First-principles data

When As substituting for Ir in VIr3 (space group Pm-3m) (8.33% As) is calculated with AM05, the electronic DOS in a window of about ±0.4 eV centered on the Fermi energy is 0.822 states/eV per atom, the spin polarization near the Fermi level is 19.75 %, the total magnetization of the cell is 1.259 μ_B and the largest local magnetic moment (spin contribution) is 0.381 μ_B.

When Li2SiTeSe2 (space group Cmc21) is calculated with WC (remark: doubtful: it includes the strain energy of another functional's geometry), the formation energy from the elements is -0.74 eV atom⁻¹.

When Ta substituting for Pt (11-fold site) in Pt2Si (space group P31m) (1 in 18) is calculated with PBEsol, the c is 3.636 Å, the ⟨d⟩ from the doped site to its 11 NNs is 2.857 Å and the change in average atomic volume is 1.088 %.

We ran HISS on neutral interstitial Co (Co_i) in IrCoPbO6 (space group P312) (supercell of 27 atoms) and found that its total magnetization of the cell is 5 μ_B and its largest local magnetic moment (spin contribution) is 0.944 μ_B.

When the (100) surface of Ba2In3Bi2 (space group C2/m) (d_slab = 5.8 Å) is calculated with r²SCAN (remark: doubtful: it includes the strain energy of another functional's geometry), the specific surface energy is 0.35 J m⁻².

We ran HSE06 on the (100) surface of CaZn2GaAl (space group I-4m2) (d_slab = 8.1 Å) (remark: doubtful) and found that its electronic DOS in a window of about ±0.2 eV centered on the Fermi energy is 0.334 states/eV per atom.

We ran r2SCAN+D3(BJ)-ATM on In substituting for Si in CaMoSiO5 (space group C2/c) (1 in 4) and found that its calculated largest energy gap near the Fermi level is 1.897 eV and its calculated HOMO-LUMO energy gap ΔEHL is 0.133 eV.

When substitutional Zr on the Ca site (ZrCa) in BaCaMg (space group C2/m) (sublattice concentration 1/12) is calculated with SevenNet-0 (machine-learned potential), the substitution energy E_sub is 1.24 eV.